First-principles data

- c-In₂O₃, pair made of a molybdenum-for-indium substitution and a native oxygen interstitial, charge +3, on the In site with 6 O at 2.13 to 2.23 Å, atom: Mo with 7 O at 1.84 to 2.10 Å, part of the defect: PBEsol ΔSCF on r2SCAN geometries (remark: such values missed their lab check, which had only other elements; less sure, as charge may have moved towards the hole) core-level Mo 3d binding-energy shift (relative to Mo on In's site at charge +3) 0.06 eV
- cadmium telluride (CdTe), niobium-for-cadmium substitution: r2SCAN+rVV10 with HSE06 band edges (remark: a further charge may be stable) lowest stable charge 0.00 e
- surface-hydroxylated m-HfO₂(1̄11) (2.3 OH_t and 2.3 OH_br per nm²), Ta atom (in C16H40N4Ta; bonded to 4 N, and to O of the surface) of reacted Ta(NtBu)(NEt2)3 (turned into C16H40N4Ta (with H from the slab, on O)), θ = 0.57 nm⁻²: r2SCAN on r2SCAN+rVV10 geometries (remark: other products may be lower) Bader charge of Ta (ground state) 2.47 e, Bader charge of Ta (with the core hole, counting its charge) 2.24 e, adsorbate's gain of Bader electrons with the core hole (which overstates the charge transfer) 0.16
- HfZrO4 (Pc), W on Hf's site next to a vacancy of Hf, polar orthorhombic phase, Hf and Zr in alternate (001) planes, charge -1, spin 1/2, about C1 symmetry, nucleus: W with 7 O at 1.74 to 2.30 Å, part of the defect, 3.67 Å from the atom with the most spin: DFT-HSE06 (remark: transition-metal guests' couplings missed their lab check; this charge is never the stable one; the PAW potential made test molecules' isotropic parts too large; the isotropic part lacks core polarization; in a test radical the isotropic part was over 25% off the all-electron value) principal ¹⁸³W hyperfine value (smallest in size) -0.03 MHz, principal ¹⁸³W hyperfine value (middle in size) 0.09 MHz, principal ¹⁸³W hyperfine value (largest in size) 0.13 MHz
- cyclo[CH(Si)CHCHCHCH] adsorbed on Si-terminated Mo5Si3(110): rev-vdW-DF2 (remark: some starts fell apart, so it may be short-lived) net Bader charge on the adsorbate -1.11 e, work function change on adsorption (one adsorbate per 1.01 nm²) -0.70 eV, highest harmonic wavenumber of the adsorbate 3105 cm-1
- diamond (C), interstitial boron, M_tot = 0 μ_B at q = +1, M_tot = 1 μ_B at q = 0, metastable state at q = +1: HISS (remark: this method missed its lab check) transition level above valence band (+1/0) 1.33 eV, transition level below conduction band (+1/0) 4.69 eV
- bare GaN(10-10), C atom (bonded to 2 O, and to N of the surface) of intact adsorbed CO2, coverage 1.01 per nm²: PBEsol ΔSCF on r2SCAN+rVV10 geometries (remark: its lab check passed, but had no case like this; less sure, as electrons probably drifted into a level that the hole pulls down) core-level C 1s binding energy (from the vacuum level of the adsorbate-free surface, calibrated to one measured line) 293.58 eV
- SiO₂(101) (α-cristobalite, 4.9 single silanols/nm²), gain peak (mostly the scissor of NH2 bonded to N and Ru) in the infrared difference spectrum (after less before, reacting groups only, field normal to the surface, 20 cm-1 line width) of the step O-Ru(EtCp)* + N2H4 → O-Ru(NHNH2)* + EtCpH (earlier: Ru(EtCp)(dmpd) binds at O-H and loses dmpd as Hdmpd; dmpd = 2,4-dimethylpentadienyl), 1.6 nm² surface cell: r2SCAN+rVV10 (remark: not checked against measurements; the product may have lower forms) infrared intensity gained (per cell, as that of one line of the same height) 2.1 km/mol